Simulation summary

3C-Ag, (111) face, 12.0 Å film by r2SCAN+D3(BJ) -> density of states within about 0.2 eV of the Fermi level 0.279 states/eV per atom
alpha-cristobalite SiO₂ [No. 92] by PBEsol+D3 -> theoretical band gap 5.88 eV; vs lab value: SiO2 (phase not stated): band gap 9.0 eV (indirect)
ZnGe₂SiTe₂ [No. 160], two-dimensional crystal, 2 layers by PBE+D3(BJ) -> density of states within about 0.2 eV of the Fermi level 0.278 states/eV per atom
SrCu2Sb2 [P4/nmm], (110) surface, 6.8 Å film by DFT-PBEsol (remark: doubtful) -> density of states within about 0.2 eV of the Fermi level 0.402 states/eV per atom
gamma-GaSe [R3m], sheet, 1 layer by rVV10 -> electron affinity 4.30 eV; vs lab value: GaSe (phase not stated): electron affinity 3.35 eV
Li2Sn5 [P4/mbm], Ga substituting for Li, 1 in 8 by PET-MAD-S 1.6 (machine-learned potential) -> substitution energy 1.31 eV
cubic Ag₂O [No. 224], substitutional N impurity at the O site (NO), 1 in 8 by LAK -> theoretical widest gap near the Fermi level 0.357 eV, theoretical gap between filled and empty levels 0.000 eV; vs lab value: undoped Ag2O (Pn-3m): band gap 1.2 eV
ordered Sn₀.₅Si₀.₅O₂ [No. 7], (010) face, 16.0 Å film by LAK (remark: doubtful: it includes the strain energy of another functional's geometry) -> surface energy 0.93 J/m²
Cs2GeCl6 [Fm-3m] by hybrid DFT (HSE06) -> theoretical band gap 3.52 eV
TiMo₂Co₂Si₃ [No. 63] by DFT-PBE -> density 6.928 g/cm³, mean distance to the nearest neighbour 2.345 Å, lattice constant a 3.505 Å, lattice constant b 9.947 Å, lattice constant c 12.15 Å, mean distance from Ti to its 15 nearest neighbours 2.907 Å
ordered In₀.₂₅Al₀.₇₅N [No. 156], (11-20) face, 4.8 Å film by DFT-PBE -> electron affinity 4.09 eV
TaWS₄ [No. 51], two-dimensional crystal, 1 layer by optB88-vdW -> work function 6.04 eV
Si₃Ge₂Sn [No. 156], (11-20) face, 8.0 Å film, hydrogen-capped by DFT-PBEsol -> ionization energy 4.56 eV
ilmenite-type MnSnO₃ [No. 148] by r2SCAN+rVV10 -> largest spin moment on one atom 4.152 μB
Bi₆Te₅SSe₃, two-dimensional crystal by PBEsol+D3(BJ) (remark: doubtful: the cell and its end members may not have kept one structure) -> energy of mixing from Bi2Te2Se and Bi2S2Se as such sheets 9.822 meV/atom
monteponite (CdO) by DFT-PBE -> formation energy -1.02 eV per atom; vs lab value: formation enthalpy -258.4 kJ/mol, or -1.339 eV/atom (cubic, 298 K)
PtCu3 [Pm-3m], Pb substituting for Pt, 25% Pb by DFT-PBEsol -> density of states within about 0.4 eV of the Fermi level 0.279 states/eV per atom
InGaSeTe [P3m1] by PBE+D3 (remark: doubtful: the gap is so narrow that the bands may be inverted) -> electron effective mass 0.06 electron masses
YOCl, two-dimensional crystal by RPBE -> electron affinity 1.94 eV
ordered InSe₀.₅S₀.₅ [No. 160], two-dimensional crystal, 1 layer by HSE06@PBE (remark: doubtful) -> ionization energy 6.78 eV
ordered RuGe₀.₅Si₀.₅ [No. 123] by DFT-PBEsol (remark: doubtful) -> mean Fermi velocity 7.752 10⁵ m/s
rock-salt TlBr, neutral Tl monovacancy (VTl), 32-atom cell, Br-rich by DFT-PBE (remark: doubtful) -> formation energy 0.06 eV
A15 W, (001) face, 5.7 Å film by DFT-PBEsol -> surface energy 3.72 J/m²; vs lab value: W (Im-3m): mean surface energy 2.9 J/m² (crystal-vapor)
TiNbAl₆ [No. 12], substitutional Zn impurity at the Al site (ZnAl) (next to 8 Al, 1 Nb and 3 Ti), 8.33% Zn by DFT-PBEsol -> density of states within about 0.4 eV of the Fermi level 0.377 states/eV per atom
ordered MgS₀.₅Se₀.₅ [No. 160], (11-20) face, 6.1 Å film by DFT (LDA) -> surface energy 0.66 J/m²
Li₄SbVO₆ [No. 5], neutral interstitial O (Oᵢ), 36-atom cell by DFT-PBE -> net spin moment of the cell 6 μB, largest spin moment on one atom 1.797 μB
CoB [Pnma] by DFT-PBE -> density of states at the Fermi level 0.105 states/eV per atom
Bi₃SbSTe₅ [No. 1], neutral Bi monovacancy (VBi) (site 2 of 3), 30-atom cell by PBE+D3(BJ) -> mean outward shift of the defect site's first shell of neighbours -0.062 Å, largest shift of a host atom 0.368 Å
rock-salt SnTe, (001) face, 15.7 Å film by HSEsol -> theoretical smallest direct gap 0.496 eV; vs lab value: bulk SnTe (NaCl type, Fm-3m): band gap 0.18 eV (at L)
HfTi2N3 [I4/mmm] by DFT-PBEsol -> bulk modulus 286 GPa
Sc₅InO₉ [No. 8] by DFT-PBEsol -> density 4.794 g/cm³, mean distance to the nearest neighbour 2.068 Å, lattice constant a 13.36 Å, lattice constant b 3.187 Å, lattice constant c 8.015 Å, β of the conventional cell 100.9 °
ordered Cd₀.₂₅Zn₀.₇₅Se₀.₂₅S₀.₂₅Te₀.₅ [No. 8], neutral antisite Se on the Te sublattice (SeTe), 32-atom cell by DFT-PBE -> mean outward shift of the defect site's first shell of neighbours -0.130 Å, largest shift of a host atom 0.136 Å